Formula & Functional & Remark & lg(k_des/s⁻¹) at T = 200 °C & lg(k_des/s⁻¹) at T = 300 °C & lg(k_des/s⁻¹) at T = 400 °C \\
\hline
CH3NCH2* on Ir(111) & detailed balance with unit sticking on rev-vdW-DF2 & this method missed its lab check on binding energies & -1.9 & 1.6 & 4.1 \\
Si-terminated IrSi(011) slab (axes b < a < c) carrying adsorbed SiClF3 & detailed balance with unit sticking on optB88-vdW//rev-vdW-DF2 & the same calculation in rev-vdW-DF2 missed its lab check on binding energies & 12.0 & 12.5 & 12.9 \\
NO adsorbed on Ni/Si-terminated NiSi(111) & detailed balance with unit sticking on rev-vdW-DF2 & this method missed its lab check on binding energies & -12.2 & -7.0 & -3.4 \\
HF adsorbed on Ni-terminated δ-Ni2Si(100) (axes b < a < c) & detailed balance with unit sticking on optB88-vdW//rev-vdW-DF2 & the same calculation in rev-vdW-DF2 missed its lab check on binding energies & 11.4 & 11.8 & 12.1 \\
SiCl3N(CH3)2 on Co/Si-terminated CoSi2(110) & detailed balance with unit sticking on optB88-vdW//rev-vdW-DF2 & the same calculation in rev-vdW-DF2 missed its lab check on binding energies & 9.0 & 10.4 & 11.4 \\
SiF2 on tetragonal WSi2(112) with Si termination & detailed balance with unit sticking on rev-vdW-DF2 & this method missed its lab check on binding energies & -1.7 & 1.5 & 3.8 \\
SiCl2 adsorbed on Si-terminated MnP-type RhSi(011) (axes b < a < c) & detailed balance with unit sticking on rev-vdW-DF2 & this method missed its lab check on binding energies & -10.9 & -6.1 & -2.8 \\
SiCl2* on Mo(110) & detailed balance with unit sticking on RPBE//rev-vdW-DF2 & the same calculation in rev-vdW-DF2 missed its lab check on binding energies & -4.8 & -1.1 & 1.5 \\
CH3NH2 adsorbed on the Si-terminated NbSi2(10-12) surface & detailed balance with unit sticking on r²SCAN+rVV10//rev-vdW-DF2 & the same calculation in rev-vdW-DF2 missed its lab check on binding energies; the surface itself rearranges & 4.4 & 6.5 & 8.0 \\
cyclopentadiene/Ru(10-15) adsorption system & detailed balance with unit sticking on r²SCAN+rVV10//rev-vdW-DF2 & the same calculation in rev-vdW-DF2 missed its lab check on binding energies & -15.7 & -9.9 & -5.9 \\
HN(CH3)2 on the Si-terminated (021) facet of TiSi2 in the C49 structure (axis convention a < c < b) & detailed balance with unit sticking on r²SCAN+rVV10//rev-vdW-DF2 & the same calculation in rev-vdW-DF2 missed its lab check on binding energies & 4.7 & 6.8 & 8.2 \\
N2 adsorbed on the Al-terminated RuAl(100) surface & detailed balance with unit sticking on r²SCAN+rVV10//rev-vdW-DF2 & the same calculation in rev-vdW-DF2 missed its lab check on binding energies & 9.9 & 11.1 & 12.0 \\